DFT results

| compound | space group | method | Poisson's ratio ν_H in the Hill approximation | polycrystalline longitudinal sound velocity [km/s] | aggregate shear-wave velocity V_S [km/s] | Debye temperature Θ_D from the average sound velocity [K] |
|---|---|---|---|---|---|---|
| orthorhombic Zr2Ta2CoIrSi4 | C222 | PBEsol | 0.395 | 5.008 | 2.087 | 279.6 |
| cubic Zn2FeH6 | Fm-3m | PBEsol | 0.357 | 5.337 | 2.515 | 451.0 |
| antiperovskite La3InO | Pm-3m | HSE06 | 0.249 | 4.285 | 2.477 | 275.7 |
| orthorhombic La2Rh | Pnnm | PBEsol | 0.337 | 3.089 | 1.533 | 162.6 |